ordered Ta₀.₅Nb₀.₅P (Pc); PET-MAD-S 1.6 (machine-learned potential); formation energy: -1.06 eV per atom
HfO2 (Pca21), (100) surface, 10.5 Å film; hybrid DFT (HSE06); electron affinity: 2.52 eV [observed: HfO2 (phase not stated): electron affinity = 2.5 eV]